{"compound": "bare RuAl(110) surface", "system": "ordered monolayer of the carboxylic acid C3H6O2 (R-COOH → RCOO* + ½ H2, R = ethyl)", "method": "BEEF-vdW on rev-vdW-DF2 geometries", "remark": "not checked against measurements; r2SCAN+rVV10's magnetism here may be an artefact; a small difference, which magnifies errors", "reaction energy ΔEr per molecule inserted into the monolayer (from 3.19 to 3.99 molecules/nm², negative if downhill) [eV]": -1.2, "reaction energy ΔEr per molecule inserted into the monolayer (from 3.99 to 5.32 molecules/nm², negative if downhill) [eV]": -1.2}
{"compound": "pristine m-ZrO2(001)", "system": "ordered monolayer of the carboxylic acid C9H18O2 (R-COOH → RCOO* + H*, R = octyl, H* on a surface anion)", "method": "r2SCAN+rVV10 on rev-vdW-DF2 geometries", "remark": "not checked against measurements; the surface may rebuild to a lower form; a small difference, which magnifies errors; at one density or more, includes a rearrangement of the surface", "reaction energy ΔEr per molecule inserted into the monolayer (from 2.48 to 3.73 molecules/nm², negative if downhill) [eV]": -2.8}
{"compound": "(110) face of bare copper", "system": "ordered monolayer of the phosphonic acid C8H19O3P (R-PO(OH)2 → RPO3H* + ½ H2, R = octyl)", "method": "rev-vdW-DF2", "remark": "not checked against measurements; a thicker slab binds a little more weakly; a small difference, which magnifies errors", "reaction energy ΔEr per molecule inserted into the monolayer (from 3.19 to 3.72 molecules/nm², negative if downhill) [eV]": -3.6, "reaction energy ΔEr per molecule inserted into the monolayer (from 3.72 to 4.46 molecules/nm², negative if downhill) [eV]": -2.8}
{"compound": "bare α-Al2O3(1-102) slab", "system": "ordered monolayer of the alcohol C4H10O (R-OH → RO* + H*, R = butyl, H* on a surface anion)", "method": "r2SCAN+rVV10 on rev-vdW-DF2 geometries", "remark": "not checked against measurements; a small difference, which magnifies errors; at one density or more, protons moved, so the layer isn't quite the equation's product", "reaction energy ΔEr per molecule inserted into the monolayer (from 2.74 to 4.11 molecules/nm², negative if downhill) [eV]": -2.1}